| compound | symmetry | method | remark | ΔHf [eV per atom] |
|---|---|---|---|---|
| ZrRu4Zn2Ge | P4/mmm, tetragonal | HSE06 | - | -0.4 |
| RuPt | P-3m1, trigonal | r2SCAN+rVV10 | - | 0.0 |
| ordered ReS0.5Se1.5 | P-3m1, trigonal | r2SCAN | doubtful: it includes the strain energy of another functional's geometry | -0.1 |
| Ga3Al2P2Sb3 | R3m | PET-MAD-S 1.6 (machine-learned potential) | - | -0.4 |
| YScB4 | P6/mmm, hexagonal | r2SCAN | - | -0.8 |
| TaNb3Mo4 | Pmmm | rSCAN | doubtful: it includes the strain energy of another functional's geometry | -0.1 |
| MgLaPd2 | P4/mmm, tetragonal | HSE06 | doubtful: it includes the strain energy of another functional's geometry | -0.8 |
| Mg2Hg3Zn3Se8 | P3m1, trigonal | r2SCAN | - | -0.7 |
| Cu2CdGeS2Te2 | C2, monoclinic | MACE-MPA-0 (machine-learned potential) | - | -0.3 |
| CsAlH2 | Cmcm, orthorhombic | HSE06 | - | -0.2 |
| AuCuIn2Se4 | I-4 | HSE06 | - | -0.5 |
| K2NaNbO4 | I-4, tetragonal | PBEsol | - | -2.2 |